Simulation summary

Crystal, Symmetry, Functional, Average DOS within approximately ±0.2 eV of the Fermi level [states/eV per atom]
NiZnAs, P4/nmm, HSE06, 0.281